Q: What does HSE06 give for vanadium (V, which isn't a vacancy) on Ga's site in β-Ga2O3 (C2/m) (charge 0, spin 1, on the Ga site with 6 O at a mean 2.00 Å, about Cs symmetry)?
A: The net spin magnetization summed over all Ga sites is 0.03 electrons, the net spin magnetization summed over all O sites is 0.11 electrons and the net spin magnetization summed over all V sites is 1.86 electrons.

Task: estimate the ωB97M-V/SMD//B3LYP-D4 result for the intermediate in the aqueous cleavage of the Ti-O bond of Ti(OH)3-OTi(OH)3 (a cluster model of TiO2) by HF (1 further explicit water, etchant at 1 mol/L, a path on which the metal first binds the new group; at this point: with the bond whole and a new group other than water on the metal).
Answer: Wiberg bond index (WBI) for the Ti-O bond to the departing group 0.69, IAO net charge q(Ti) of the central atom 1.52 e, partial charge on the leaving oxygen from intrinsic atomic orbital analysis -0.74 e and new-bond Ti–F Wiberg index 0.67

Q: What does HSE06 give for interstitial Sb in cubic Y2O3 (Ia-3) (in the lowest form on its migration path) (remark: a rival form or path lies close; not checked against measurements)?
A: The lowest of the three principal elastic dipole components, charge -1, Fermi level pinned to the VBM (positive = lattice dilation) is 13.6 eV, the P$_{2}$ (principal elastic dipole components ordered P$_{1}$ ≤ P$_{2}$ ≤ P$_{3}$, positive = expansive), q = -1, E$_{F}$ = E$_{VBM}$ is 31.1 eV and the highest principal component of the elastic dipole tensor, P$_{max}$ (charge state -1, Fermi level at the valence band maximum, positive for expansion of the host) is 36.2 eV.

Task: estimate the optB88-vdW on rev-vdW-DF2 geometries result for an ordered monolayer of the phosphonic acid C12H24F3O3P (R-PO(OH)2 → RPO3H* + ½ H2, R = 12,12,12-trifluorododecyl) on pristine (111) facet of Ag (molecules packed at 3.47 per nm², 1 to a cell) (remark: this kind of calculation missed its lab check; such changes were mostly too negative; noisy by about 0.05 eV).
Answer: change in work function after coating (Δφ) 0.69 eV